Computed values

[RPBE] Ca4Hf3Ta2N10 (space group C2/m, #12), compare: mixture: bandgap computed using the RPBE functional = 0.86 eV